crystal & symmetry & system & method & remark & result \\
\hline
InAg2Sb & R-3m & - & HSE06 & doubtful: it relaxed to a cell whose proportions differ from the given one's by over 8%; without LO-TO splitting & highest phonon wavenumber at q = 0 (without LO–TO splitting) 114 cm^-1 \\
Mg₂ZnCd₃S₂Se₄ & P1 & - & r²SCAN+SOC & doubtful: it includes the strain energy of another functional's geometry & energy of mixing ΔE_mix (reference states: MgCd₂SSe₂ and MgZn₂SSe₂, both in space group Cmc21) 3.475 meV atom⁻¹ \\
zinc-blende AlP & F-43m & (111) plane strained biaxially by -2.4% & LDA & - & E_strained − E_unstrained 14.49 meV atom⁻¹; mean in-plane normal stress in the tension-positive convention -4.935 GPa \\
TaNiSi & F-43m & +1% biaxial strain in the (001) plane & PBEsol & - & resistivity–mean free path product in the basal plane 9.291 10⁻¹⁶ Ω m²; bulk resistivity × MFP, c direction 9.162 10⁻¹⁶ Ω m²; E_strained − E_unstrained 2.682 meV atom⁻¹; mean in-plane normal stress in the tension-positive convention 2.910 GPa \\
ordered Cd₀.₂₅Zn₀.₇₅S₀.₂₅Te₀.₇₅ & R3m & - & HSE06 & - & calculated minimum direct band gap 1.769 eV \\
Ge₉C & R3m & uniaxially strained by +1.6% along [0001], zero transverse strain & PBEsol & without LO-TO splitting & highest phonon wavenumber at q = 0 (without LO–TO splitting) 604 cm^-1 \\
Hg₅Zn₂Te₇ & I-4m2 & - & r2SCAN & - & lowest Γ-point phonon frequency excluding acoustic modes (imaginary reported as negative) 14.78 cm^-1; directionally averaged lattice thermal conductivity κL at 300 K 1.070 W m-1 K-1; κL perpendicular to c at 300 K 1.227 W m-1 K-1; isotopically pure lattice thermal conductivity κ_pure at 300 K, averaged over x, y and z 1.075 W m-1 K-1 \\
TaW & Cmme & - & MS-PBEl & - & mean atomic volume 16.6 A^3/atom \\